DFT results

Ru6Al4SiGe [C2/m] / r²SCAN / calculated band gap 0.00 eV
CoPt6Ni5 [Cmmm] / EAM (force field) / shear modulus (Hill average) 58.04 GPa / Young's modulus (Hill average) 159.9 GPa / Poisson's ratio (Hill average) 0.377 / longitudinal speed of sound in a polycrystal 4.206 km/s / transverse speed of sound in a polycrystal 1.867 km/s / elastic Debye temperature 269.2 K
RhSnTe (rhodium tin telluride) [P21/c], -1.5% (010) biaxial strain / HSE06 / lattice constant a 6.576 Å / lattice constant b 6.661 Å / lattice constant c 6.665 Å / density 8.940 g/cm³ / mean distance to the nearest neighbour 2.603 Å / shortest distance from Te to its first shell of neighbours 2.637 Å
HfZr2NbTe8 (hafnium zirconium niobium telluride) [C2/m] / r2SCAN+rVV10 / calculated band gap 0.00 eV
CsAcTe2 (cesium actinium telluride) [P63/mmc] / HSEsol / electron effective mass 0.47 m_e
TiAl2 [I41/amd], +3% biaxial strain in the (001) plane, other dimensions held / MEAM (force field) / energy relative to the unstrained cell 25.48 meV/atom / mean in-plane stress, positive in tension 7.652 GPa
MgCd3S3Se [Pmmm], biaxially strained by +1.5% in the (100) plane, cell otherwise fixed / HSE06 / calculated smallest direct gap 0.977 eV / energy relative to the unstrained cell 4.247 meV/atom / mean in-plane stress, positive in tension 2.528 GPa
Sn13C (tin carbide) [Imm2] / PET-OMAD-S (machine-learned potential) (remark: without LO-TO splitting) / highest zone-center phonon 514 cm-1
V4AlGa intermetallic [Cmmm] / LAK / volume 14.3 Å³/atom
Ba2MnAl2O6 (barium manganese aluminum oxide) [R-3m] / PBEsol / formation energy -2.43 eV/atom
MnP-type PdSn, uniaxially strained by -1.6% along [010] / WC / calculated band gap 0.00 eV [measured: unstrained PdSn (B31, Pnma): band gap 0 eV (a metal, no gap)]
Mn2Ti3GaS8 (manganese titanium gallium sulfide) [R-3m] / r²SCAN (remark: not the ground state; doubtful) / elastic constant C44 26.58 GPa / Poisson's ratio (Hill average) 0.331 / longitudinal speed of sound in a polycrystal 5.912 km/s / transverse speed of sound in a polycrystal 2.973 km/s / elastic Debye temperature 369.8 K
CH3SnNO [Pnma] / PBEsol / electron effective mass 1.22 m_e
HfMnRhCo [F-43m] / revTPSS / magnetic moment 1.25 μB/atom
NbV7B8 [C2] / HSE06 / density of states within about 0.4 eV of the Fermi level 0.264 states/eV per atom
FePd intermetallic [Pm-3m] / SevenNet-l3i5 (machine-learned potential) (remark: not the ground state) / elastic constant C11 162.6 GPa / elastic constant C12 232.2 GPa / elastic constant C44 101.3 GPa
Cs2MoI6 (cesium molybdenum iodide) [P-3m1], lattice fixed to that of Cs2UI6 / PBEsol+SOC / magnetic moment 0.22 μB/atom
Cu2CdGeTe4 [I-42m], +2.4% (001) biaxial strain / HSE06 / volume 29.4 Å³/atom
Cs2PdMgBr6 (cesium palladium magnesium bromide) [I4/mmm] / PET-MAD-S 1.6 (machine-learned potential) / elastic constant C44 8.60 GPa / Poisson's ratio (Hill average) 0.237 / longitudinal speed of sound in a polycrystal 2.738 km/s / transverse speed of sound in a polycrystal 1.607 km/s / elastic Debye temperature 166.7 K
Au3Zn intermetallic [Immm], lattice fixed to that of Au3Al / PBEsol / reflectance at 589 nm 73.30 % / refractive index at 589 nm 1.296 / extinction coefficient at 589 nm 3.760 / refractive index at 193 nm 1.397 / extinction coefficient at 193 nm 1.657
C14H8N2Se3 [Pca21], at 8 GPa / r2SCAN+D3(BJ) (remark: doubtful: the cell isn't fully relaxed) / hole mass (harmonic mean over directions) 1.042 m_e
Ca2Sn4BiSb3 (calcium tin bismuth antimonide) [Pm], under an applied pressure of 2 GPa / SevenNet-l3i5 (machine-learned potential) / volume 27.7 Å³/atom
AsSeCl [P21/m] / vdW-DF2 / formation energy -0.46 eV/atom
β-Zn2P2O7 / HSE06+BSE / median energy of the optical transitions 10.73 eV